Calculated properties

When Si5GeN8 [Cc, No. 9] is calculated with r2SCAN, the shortest bond length from N to its first coordination sphere is 1.715 Å and the longest center-to-vertex distance in the N coordination polyhedron is 1.841 Å.
When H4SnN2F2 [C2/m, No. 12] ([001]–[010] shear strain: +0.75%) is calculated with GLLB-SC (remark: doubtful), the hole effective mass (harmonic mean over directions) is 1.139 m₀.